| Formula | Symmetry | System | Method | Result |
|---|---|---|---|---|
| Na9Fe4Mo5O24(PO4) | R3m | - | r2SCAN+U | magnetization M 0.00 μB/atom |
| C₁₄H₆N₆Se | P1 | - | r2SCAN+D4 | calculated density 2.03 g/cm3; formation energy with respect to competing phases 282 meV atom⁻¹ |
| Cs₂BaBr₄ | I-42d | - | diffusion Monte Carlo on cohesion (with LDA's fixed nodes, against r2SCAN) | DMC correction to the cohesive energy 0.10 eV per atom |
| Au₃AlO₄ | P-1 | - | r²SCAN | bulk modulus B_0 143 GPa |
| TmFePd6 | P4/mmm | (001) surface | r²SCAN | surface formation energy 1.77 J/m² |
| Ni2P2O6·10H2O | Cm | - | r2SCAN+rVV10 | G-modulus 14 GPa; elastic modulus (E) 39 GPa |
| Ge₂S₃F₂ | C2/c | - | r2SCAN+rVV10 | volume 20.7 Å³ per atom |
| CrTiF₈ | P-1 | - | r2SCAN+U | calculated density 2.95 g/cm3; formation energy with respect to competing phases 2 meV atom⁻¹ |